Computed values

Crystal; Symmetry; Case; Method; Remark; γ_surf [J/m2]
monoclinic Ga4InAs4Sb(010) surface; Cm; 6.2 Å thick film; DFT-r2SCAN; -; 0.66
SrZnGa; Imm2; (100) surface, 9.2 Å film; BEEF-vdW; doubtful: it includes the strain energy of another functional's geometry; 0.77
monoclinic Mg3Se2Te(010) surface; Cc; 19.4 Å thick film; DFT-r2SCAN; -; 0.45
cubic InNiCoHf(110) surface; F-43m; 6.6 Å thick film; DFT-HSE06; doubtful: it includes the strain energy of another functional's geometry; 1.98
orthorhombic AlCu5Pt6(010) surface; Cmmm; 11.7 Å thick film; r2SCAN+SOC; doubtful: it includes the strain energy of another functional's geometry; 1.98
tetragonal Ni2Fe2Mn(110) surface; P4/mmm; 5.2 Å thick film; DFT-HSE06; doubtful: it includes the strain energy of another functional's geometry; 1.67
PtCu4; I4/m; (001) surface, 3.7 Å film; PET-OMAD-S (machine-learned potential); -; 1.90
tetragonal Sn2Zn2Eu(100) surface; P4/nmm; 6.8 Å thick film; MACE-MPA-0 (machine-learned potential); -; 0.62
monoclinic Zr8N2O(010) surface; C2/m; 11.5 Å thick film; MACE-MPA-0 (machine-learned potential); -; 1.88
hexagonal ZnCuBa2(10-11) surface; P63/mmc; 11.2 Å thick film; DFT-r2SCAN; -; 0.58
tetragonal Ni4CoFe2(110) surface; I4/mmm; 5.2 Å thick film; MEAM (force field); -; 2.06
tetragonal Au2BaSi(110) surface; I41/amd; 3.8 Å thick film; DFT-r2SCAN; -; 0.66
Mg5In2Ga; I4/mmm; (100) surface, 6.7 Å film; DFT-r2SCAN; -; 0.67
hexagonal Al3RhNb2(10-10) surface; P63/mmc; 4.5 Å thick film; DFT-PBEsol; -; 2.16
perovskite CrGdO3(001) surface; -; 10.5 Å thick film; MACE-MPA-0+D3(BJ) (machine-learned potential); not the ground state; 1.99
orthorhombic Nb2HfSb(001) surface; Cmcm; 5.3 Å thick film; DFT-HSE06; doubtful: it includes the strain energy of another functional's geometry; 1.98